Task: estimate the r2SCAN meta-GGA result for a hydrogen interstitial next to a substitutional boron impurity at the aluminum site in wurtzite aluminum nitride (P6$_3$mc) (charge +1, Cs symmetry, atom: the defect's B, with 3 N and 1 H as neighbours).
Answer: largest wavenumber from the one-atom partial Hessian (rest of the lattice frozen) 806 cm⁻¹, Einstein wavenumber along the intermediate principal axis (all other atoms fixed) 801 cm⁻¹ and single-atom vibrational frequency in the softest direction with all other atoms frozen 687 cm⁻¹

Q: What does RPBE on r2SCAN+rVV10 geometries give for one Sb atom on suspended single-layer 1H-MoS$_2$ with two adjacent S2 double vacancies, each an empty column (remark: not checked against measurements; leaving the opening costs more)?
A: The E$_b$ for penetration through the sheet, from the landing site is 3.14 eV.